First-principles data

formula & symmetry & system & method & result \\
\hline
Sr3Ga3Ge2NbO14 & P321 & - & r²SCAN & electron effective mass 0.94 m0 \\
TiFe2Co5 & I4/mmm & - & r²SCAN & resistivity–mean free path product along the worst axis 14.5 ×10⁻¹⁶ Ω m²; current spin polarization 59 % \\
NH$_4$Ho(SO$_4$)$_2$·H$_2$O & P2$_1$/c & - & r²SCAN & Bader partial charge averaged over N sites -1.15 e; Bader partial charge averaged over H sites 0.55 e; Bader partial charge averaged over Ho sites 2.35 e; Bader partial charge averaged over S sites 4.10 e; Bader partial charge averaged over O sites -1.41 e \\
Fe$_{10}$OF$_{19}$ & Amm2 & - & r2SCAN+U & band gap pressure coefficient -12.7 meV/GPa; theoretical volumetric deformation potential of the energy gap 1.43 eV; normalized volume derivative of the magnetic moment, (V/M)(dM/dV) 0.07; bulk modulus B 113 GPa \\
Nb2NiRuSn2 & I-42d & - & r²SCAN & m*$_{DOS}$ (electrons) 1.3 m0; effective density of states at the conduction band edge at room temperature 3.5e+19 cm^-3; energy difference between the first and second conduction bands 0.00 eV; hole mass 0.54 m0; m$_h$* (DOS) 0.51 m0; effective DOS N$_v$ (T = 300 K) 9.2e+18 cm^-3 \\
Na$_3$Ti$_2$VO$_6$ & P$\bar{1}$ & - & HSE06 & maximum magnitude of the atomic-sphere moment μ(V) 2.09 Bohr magnetons; maximum magnitude of the atomic-sphere moment μ(Ti) 0.65 Bohr magnetons \\
SrCrRuP2 & I-4m2 & 99Ru Mössbauer spectrum & r²SCAN & Ru isomer shift relative to Ru metal -0.35 mm/s; e²qQ for Ru 0.30 mm/s; zz component of the Ru electric-field-gradient tensor in its principal axis system 3.88 ×10²¹ V/m²; Ru-site field-gradient asymmetry parameter 0.00 \\
Ca$_2$MgZn & Cmcm & - & r²SCAN & DOS at E$_F$ 0.71 per eV per atom \\